First-principles data

HSE06 on r2SCAN+rVV10 geometries run on parallel-stacked bilayer BN (Ab Bc registry), site order bottom to top, uppercase = anion, E_ext = D/ε0 along +z (up), fixed ions, ΔV = V_vac(top) − V_vac(bottom), bare E_ext drop excluded (remark: not checked against measurements) finished: ΔV at D/ε0 = -2 V/nm = -699.4 mV, ΔV at D/ε0 = 0 V/nm = 108.7 mV, ΔV at D/ε0 = 2 V/nm = 918.3 mV